## Nb3S4 (Pnnm, No. 58)
r2SCAN+rVV10 results
average potential for lithium uptake down to 0.05 V: 1.12 V
specific capacity Q for Li at potentials ≥ 0.05 V: 527 mAh/g
ΔV/V (Li half-cell, discharged to 0.05 V): 92 %

## InN3W (I212121, No. 24)
DFT (r2SCAN) results
ρ: 8.67 g/cc
formation energy with respect to competing phases: 175 meV/atom
crystal binding energy relative to isolated atoms: 5.09 eV atom⁻¹